Simulation summary

ordered MnSb0.25As0.75 in #187 was studied in PET-OMat-S (machine-learned potential) (remark: doubtful: the cell and its end members may not have kept one structure), where its enthalpy of mixing ΔH_mix from the P63/mmc end members MnSb and MnAs equals 22.64 meV/atom.